DFT results

Q: What does r2SCAN give for Y<sub>5</sub>Ag<sub>4</sub>Au in P4/mmm?
A: The imaginary dielectric function ε<sub>2</sub> (interband only) at 0.5 eV is 54, the imaginary dielectric function ε<sub>2</sub> (interband only) at 0.75 eV is 53, the imaginary dielectric function ε<sub>2</sub> (interband only) at 1 eV is 24, the imaginary dielectric function ε<sub>2</sub> (interband only) at 1.25 eV is 9.8, the imaginary dielectric function ε<sub>2</sub> (interband only) at 1.5 eV is 6.3 and the imaginary dielectric function ε<sub>2</sub> (interband only) at 2 eV is 5.7.